Calculated properties

compound  symmetry  case  functional  remark  result
beta-carborundum  -  Pb incorporated on the C sublattice (Pb(C)), neutral charge state  HSE06 (partly with r2SCAN force constants) + T-matrix and Boltzmann transport  the same calculation in r2SCAN missed its lab check  lattice thermal conductivity at 300 K for a defect concentration of 1 × 10¹⁷ cm⁻³ 536 W/(m·K); kL (300 K, defect conc. 1e18 cm⁻³) 507 W/(m·K); lattice thermal conductivity κl (300 K, 1e19 defects/cm³) 380 W/(m·K); phonon thermal conductivity at 300 K and a defect density of 1 × 10²⁰ cm⁻³ 153 W/(m·K)
cubic diamond (carbon)  -  La at a substitutional site (La(C)), defect charge +1, carrier-phonon scattering not included  PBEsol (partly with r2SCAN force constants) + T-matrix and Boltzmann transport  the same calculation in r2SCAN missed its lab check on dopants that give free carriers; rough, as it's largely extrapolated to long waves; from a small supercell, whose images affect the defect strongly  κph (T = 300 K, n_def = 1 × 10²¹ cm⁻³) 88.4 W/(m·K)
rhombohedral IGZO  No. 160  Mg incorporated on the Ga sublattice (Mg(Ga)), modeled as ordered, 1 x 10^20 defects per cm^3 of charge -1, ignoring phonon scattering by free carriers, mean over all directions  HSE06 (partly with r2SCAN force constants) + T-matrix and Boltzmann transport  the same calculation in r2SCAN missed its lab check on dopants that give free carriers; the real, disordered material conducts heat much less well  κL (300 K, defect mass perturbation only) 24.8 W/(m·K)
aluminium nitride  -  Mn incorporated on the Al sublattice (Mn(Al)), charge state -1, 5 unpaired electrons, free-carrier scattering neglected, defect concentration 1 × 10²⁰ cm⁻³, directionally averaged  PBEsol (partly with r2SCAN force constants) + T-matrix and Boltzmann transport  the same calculation in r2SCAN missed its lab check on dopants that give free carriers; the defect's scattering is probably a little low; leaves out scattering by the defect's spin or reorientation  lattice thermal conductivity κL at 300 K including only the force-constant perturbation of the defect 202 W/(m·K)
alpha-Al2O3  R-3c  Au on Al's site, charge +2, no free-carrier scattering, 1e20 defects/cm³, averaged over directions  HSE06 (partly with r2SCAN force constants) + T-matrix and Boltzmann transport  the same calculation in r2SCAN missed its lab check on dopants that give free carriers; the defect's scattering is probably a little low; may not be converged in the phonon mesh  lattice thermal conductivity at 300 K with a boundary scattering length of 20 nm 10.0 W/(m·K); lattice thermal conductivity at 300 K with a boundary scattering length of 100 nm 14.4 W/(m·K); lattice thermal conductivity at 300 K with a boundary scattering length of 1000 nm 19.7 W/(m·K)